HSE06 run on SbOBr in Pnma, no. 62 finished: calculated bandgap = 3.5 eV
HSE06 run on AcAsO4 in I41/a, no. 88 finished: calculated bandgap = 6.0 eV
r2SCAN run on Ba2AlNbO6 in R-3m finished: calculated bandgap = 3.2 eV
HSE06 run on KOCN in R3m finished: calculated bandgap = 5.8 eV